formula	space group	case	method	remark	result
AuGa2Se4	P-42m	neutral Au vacancy, 28-atom cell, from the pure elements	r²SCAN	-	defect formation enthalpy ΔHf -0.43 eV
NpB12	Fm-3m	C substituting for B, 8.33% C	HSE06	-	average DOS within approximately ±0.4 eV of the Fermi level 0.104 states/eV per atom; electron spin polarization in an energy window around EF -15.40 %; net spin magnetic moment per cell 3.834 μ_B; largest single-site spin moment (m_max) 3.165 μ_B
Pb5SnSe6	Amm2	sheet, 2 layers	rSCAN	doubtful	ionization potential 4.29 eV
Al2SiTe	I-42d, no. 122	Al-site Zn, 1 in 16	r²SCAN	-	calculated widest DOS gap near the Fermi level EF 1.139 eV; calculated HOMO-LUMO gap 0.000 eV